Calculated properties

crystal & space group & measured & method & formation energy [eV per atom] \\
\hline
antifluorite rubidium monoxide & - & formation enthalpy = -339 kJ/mol, or -1.17 eV/atom (298 K) & r2SCAN+rVV10 & -1.1 \\
Ru3IrO8 & Immm & - & r2SCAN & -1.1 \\